PBE gives O₄TiZr [I4̄m2, tetragonal] (ε_biax = +3% in the (001) plane) a strain normal to the (001) plane of -3.537 %.
r2SCAN predicts that C11b CuHf₂ (ε_biax = +0.8% in the (001) plane) has a strain normal to the (001) plane of -0.860 %.
r2SCAN gives alpha-HNaO (ε_biax = +1.5% in the (001) plane) a strain normal to the (001) plane of -0.556 %.
PBEsol predicts that Co₂Fe₃Ni₇ [P4̄m2, tetragonal] (ε_biax = -2.4% in the (001) plane) has a strain normal to the (001) plane of 2.816 %.
PBEsol predicts that CoFe₉Pd₂ [P4/mmm, tetragonal] (ε_biax = +1.5% in the (001) plane) has a strain normal to the (001) plane of -2.334 %.
r2SCAN predicts that GeSc₂Se₂Te₂ [I4̄m2, tetragonal] (ε_biax = -2% in the (001) plane) has a strain normal to the (001) plane of 0.592 %.
PBE gives defect chalcopyrite In₂Se₄Zn (ε_biax = +2% in the (001) plane) a strain normal to the (001) plane of -1.934 %.
PBEsol gives LiCuIn2Se4 [I-4] (-0.5% biaxial strain in the (001) plane) a strain normal to the (001) plane of 0.636 %.
r2SCAN gives AgAuF₄ [I4/mcm, tetragonal] (ε_biax = -2% in the (001) plane) a strain normal to the (001) plane of 2.328 %.
PBE+D3(BJ) predicts that AuI [P4₂/ncm, tetragonal] (ε_biax = +3% in the (001) plane) has a strain normal to the (001) plane of -3.171 %.
PBEsol predicts that GdRu2Ge2 [I4/mmm] (+0.5% biaxial strain in the (001) plane) has a strain normal to the (001) plane of -0.487 %.
r2SCAN predicts that Cd₂Se₃Zn [I4̄m2, tetragonal] (ε_biax = +2% in the (001) plane) has a strain normal to the (001) plane of -2.755 %.
PBEsol predicts that BaPd₂Sb₂ [P4/mmm, tetragonal] (ε_biax = -2% in the (001) plane) has a strain normal to the (001) plane of 2.184 %.
PBEsol gives AgCu₂Pd [P4/mmm, tetragonal] (ε_biax = +1.5% in the (001) plane) a strain normal to the (001) plane of -2.528 %.
PBEsol gives BaIrO₄Sr [I4mm, tetragonal] (ε_biax = -1% in the (001) plane) a strain normal to the (001) plane of 0.578 %.
PBE predicts that NbVZn₆ [P4/mmm, tetragonal] (ε_biax = +1.5% in the (001) plane) has a strain normal to the (001) plane of -1.442 %.
r2SCAN predicts that beta-tin-type InSb (ε_biax = +0.5% in the (001) plane) has a strain normal to the (001) plane of -0.408 %.
PBE gives O₆Sr₂VZr [P4/mmm, tetragonal] (ε_biax = +1.5% in the (001) plane) a strain normal to the (001) plane of -0.849 %.
PBE+D3(BJ) gives α-OSn [P4/nmm, tetragonal] (ε_biax = +0.8% in the (001) plane) a strain normal to the (001) plane of -0.547 %.
PBEsol predicts that α-cristobalite O₂Si (ε_biax = +1.2% in the (001) plane) has a strain normal to the (001) plane of 0.505 %.
PBE predicts that Co₄Ge₇Hf₄ [I4/mmm, tetragonal] (ε_biax = +1% in the (001) plane) has a strain normal to the (001) plane of -0.501 %.
PBE predicts that Al₃GaP₂Sb₂ [P4̄m2, tetragonal] (ε_biax = +2% in the (001) plane) has a strain normal to the (001) plane of -2.033 %.
PBEsol predicts that NaSb [P4/mmm, tetragonal] (ε_biax = +1% in the (001) plane) has a strain normal to the (001) plane of -0.374 %.
PBE predicts that matlockite-type BaClF [P4/nmm, tetragonal] (ε_biax = +1.6% in the (001) plane) has a strain normal to the (001) plane of -1.770 %.
PBE predicts that AlInSb₂ [P4̄m2, tetragonal] (ε_biax = -2.25% in the (001) plane) has a strain normal to the (001) plane of 2.178 %.
PBEsol gives Pt₅SiTl [P4/mmm, tetragonal] (ε_biax = +2.25% in the (001) plane) a strain normal to the (001) plane of -2.447 %.
r2SCAN predicts that AlSiGeTaO8 [I-4m2] (-0.5% biaxial strain in the (001) plane) has a strain normal to the (001) plane of 0.379 %.
PBE gives Ag₃Ni₃Sn₂ [Pm, monoclinic] (ε_biax = +3.6% in the (001) plane) a strain normal to the (001) plane of -3.617 %.
PBE gives NiAgIn4 [I422] (+1% biaxial strain in the (001) plane) a strain normal to the (001) plane of -0.870 %.
PBE predicts that Sr3Ti2HfO9 [P4/mmm] (+1.5% biaxial strain in the (001) plane) has a strain normal to the (001) plane of -0.757 %.
PBEsol predicts that Sr3Zr3In2N2 [P-4m2] (-1.2% biaxial strain in the (001) plane) has a strain normal to the (001) plane of 0.729 %.
PBEsol predicts that Co2ZrSi2 [I4/mmm] (+1% biaxial strain in the (001) plane) has a strain normal to the (001) plane of -0.759 %.